Simulation summary

Ge(111) (Fd-3m) covered by Al2O3(0001) (R-3c) by r2SCAN+rVV10 -> work of separation 0.851 J m⁻², shortest nearest-neighbour distance across the interface 1.86 angstrom, interface dipole Δ -1.30 eV
TaNiAl in Cmcm by r2SCAN meta-GGA (remark: the magnetic order is undecided) -> largest site-resolved magnetic moment 0.29 μB, J_s 0.00 T, Fermi-level spin polarization magnitude 0.00 %, energy of the lowest non-ferromagnetic order relative to the ferromagnetic state -3 meV per magnetic atom
MoO3(100) (Pnma) covered by NaI(110) (Fm-3m) by r2SCAN+rVV10 -> work of separation 0.237 J m⁻², shortest nearest-neighbour distance across the interface 2.38 angstrom, interface dipole Δ -0.544 eV
Hf3Ti3BeGe2 in P-62m by r2SCAN meta-GGA -> atomic volume 17 Å³ per atom
Y2Cu3Ga in Fmmm by r2SCAN meta-GGA -> atomic volume 19 Å³ per atom
Bi2Cd2O7 in Fd-3m by HSE06 hybrid DFT -> atomic volume 14 Å³ per atom
CuAlTe2(110) (I-42d)/AgInSe2(110) (I-42d) junction by r2SCAN+rVV10 with HSE06 band edges -> valence band offset (CuAlTe2 relative to AgInSe2) 0.483 eV, conduction band offset (CuAlTe2 relative to AgInSe2) 1.71 eV
Fd-3m ScNi2(110) on Pbam PbZrO3(100) by r2SCAN+rVV10 -> shortest nearest-neighbour distance across the interface 1.99 angstrom, interface dipole Δ 1.41 eV
KBr(100) (Fm-3m) covered by LaBi(100) (Fm-3m), coincidence cell 2 by r2SCAN+rVV10 -> shortest nearest-neighbour distance across the interface 3.39 angstrom, interface dipole Δ 0.830 eV
In0.875Ga0.125As/AlSb on Al0.5625Ga0.4375As0.3125Sb0.6875(001) by HSE06 + SOC -> conduction band offset (AlSb relative to In0.875Ga0.125As) 1.21 eV, valence band offset (In0.875Ga0.125As relative to AlSb) -0.301 eV, computed E_g(In0.875Ga0.125As) 0.352 eV, computed E_g(AlSb) 1.26 eV
GaP(110)/Zr5Si3 interface by r2SCAN meta-GGA -> interfacial energy 0.0704 J m⁻²
ThGe(100) (Fm-3m) covered by Cu(111) (Fm-3m) by r2SCAN+rVV10 -> work of separation 2.47 J m⁻², shortest nearest-neighbour distance across the interface 2.44 angstrom, work function of Cu minus that of ThGe 1.10 eV